1. Na2MgSnS4 (C2): r2SCAN+rVV10 shear modulus 17 GPa, modulus of elasticity in tension 40 GPa